Simulation summary

Calculations on V<sub>3</sub>Pd on top of H-terminated diamond (111) with r2SCAN yield an interface energy E<sub>int</sub> of 1.36 J m⁻².

With r2SCAN+rVV10, we obtain for AuZn (110) with a ThTe (110) overlayer an ideal work of separation (W<sub>sep</sub>) of 1.92 J m⁻², a minimum distance across the interface d<sub>min</sub> of 3.01 angstrom and a Φ(ThTe) − Φ(AuZn) of -2.33 eV.